DFT results

| formula | space group | case | theory | remark | result |
|---|---|---|---|---|---|
| gas-phase reaction InMe3(PH3) → InMe3 + PH3 | - | - | ωB97M(2)//PBE0-D3(BJ) | this method missed its lab check | reaction enthalpy for bond cleavage at 298 K 29.9 kJ mol⁻¹ |
| α-cristobalite SiO2(101) with 4.9 single silanols per nm² | - | O atom (in Cl2MoO; bonded to Mo) of the adsorbed product of the step O-MoOCl3* + H → O-MoOCl2* + HCl (earlier: MoOCl4 binds at O-H and loses Cl as HCl), coverage 0.61 per nm² | HSE06 ΔSCF on r²SCAN+rVV10 geometries | its lab check passed, but had no case like this; the product may have lower forms | O 1s XPS binding energy referred to the vacuum level of the surface before adsorption and calibrated to a single measured peak 537.44 eV; O 1s BE shift from the substrate signal -0.51 eV |
| α-aluminum oxide | R-3c | O-site N (N_O), in the q = -1 charge state | DFT-PBEsol | - | nearest-neighbor N–Al distance (2 Al atoms) 1.82 angstrom; force constant k of the N–Al stretch (2 nearest Al atoms) 13.3 eV/Å²; distance from N to each of its 3rd to 4th closest Al neighbors 1.89 angstrom; N–Al bond-stretching force constant k (3rd–4th closest Al atoms) 7.8 eV/Å² |
| gas-phase reaction SiH2Me2 + NH3 → SiHMe2(NH2) + H2 | - | - | PBE0-D3(BJ) | - | heat of reaction at 298 K (ΔH, negative if exothermic) -38.0 kJ mol⁻¹; entropy of reaction at 298 K and 1 bar -21 J/(mol K) |
| amorphous oxide with a metal composition of In:Ga:Zn = 4:2:3 | - | O atom (bonded to 1 In and 2 Ga; 3.89 Å from the defect) at interstitial H (charge +1; as a hydroxyl; nearest metals Zn at 2.5 Å, Zn at 2.5 Å, In at 2.5 Å, Ga at 2.8 Å and Ga at 2.8 Å) | DFT-r2SCAN | such values missed their lab check; a learned potential made the glass | ¹⁷O quadrupolar coupling constant C_Q 4.53 MHz; ηQ 0.32 |
| ZrO2(-111) (monoclinic, hydroxylated, bridging OH at 4.5 nm⁻²) | - | O atom (in C3H5O2; bonded to C, and to Zr of the surface) of reacted EtCOOH (split into C3H5O2 (on Zr) and H (on O)), surface coverage 0.75 nm⁻² | PBEsol ΔSCF on r²SCAN+rVV10 geometries | its lab check passed, but had no case like this; other products may be lower | O 1s XPS binding energy referred to the vacuum level of the surface before adsorption and calibrated to a single measured peak 536.23 eV; O 1s BE shift from the substrate signal 1.41 eV |
| C | Fd-3m | Cr on C's site, neutral, 2 unpaired electrons, 1e20 defects/cm³ | HSE06 (partly with r²SCAN force constants) + T-matrix and Boltzmann transport | the same calculation in r2SCAN missed its lab check; leaves out scattering by the defect's spin or reorientation; from a small supercell, whose images affect the defect strongly | κ_lat(200 K) 1050 W/(m K); κ_lat(400 K) 538 W/(m K); κ_lat(600 K) 463 W/(m K) |
| the gas-phase dissociative electron attachment e⁻ + InH3(PH3) → InH2(PH3) + H⁻ | - | - | r²SCAN-D4//ωB97X-D3(BJ) | not checked against measurements | thermochemical threshold at 0 K 2.29 eV |